crystal, symmetry, case, functional, remark, result
BeTe, F4̄3m, "brittle cleavage parallel to the (100) crystallographic plane, cut between atomic planes 1.42 Å apart, with Be outermost on one side and Te on the other", PBEsol on rescaled r2SCAN geometries, not checked against measurements; may depend on the slab's thickness, ideal work of separation W_sep to create two unrelaxed surfaces 3.70 J/m²
AlSb, F4̄3m, "brittle cleavage parallel to the (100) crystallographic plane, cut between atomic planes 1.54 Å apart, with Al outermost on one side and Sb on the other", r2SCAN+rVV10 on r2SCAN geometries, not checked against measurements; may depend on the slab's thickness, ideal work of separation W_sep to create two unrelaxed surfaces 3.36 J/m²
Si₃N₄, P6₃/m, "brittle cleavage parallel to the (112̄1) crystallographic plane, β-Si3N4-type structure, cut between atomic planes 0.52 Å apart, with Si outermost on both sides", r2SCAN+rVV10 on r2SCAN geometries, not checked against measurements, ideal work of separation W_sep to create two unrelaxed surfaces 8.91 J/m²; σ_max of the rigid traction–separation curve (estimated at the r²SCAN peak position) 69.0 GPa
Al₂MgO₄, Fd3̄m, "brittle cleavage parallel to the (111) crystallographic plane, spinel structure, cut between atomic planes 0.58 Å apart, with Mg outermost on one side and Al on the other", PBEsol on rescaled r2SCAN geometries, not checked against measurements; may depend on the slab's thickness, ideal work of separation W_sep to create two unrelaxed surfaces 6.59 J/m²
Al₃Zr, I4/mmm, "brittle cleavage parallel to the (110) crystallographic plane, D023 structure, a cut that shares one atomic plane's atoms between the two sides, with Al outermost on both sides", RPBE on rescaled r2SCAN geometries, "not checked against measurements; this cut was chosen for its relaxed work, and a flat one may break fewer bonds", ideal work of separation W_sep to create two unrelaxed surfaces 3.30 J/m²; σ_max of the rigid traction–separation curve (estimated at the r²SCAN peak position) 21.3 GPa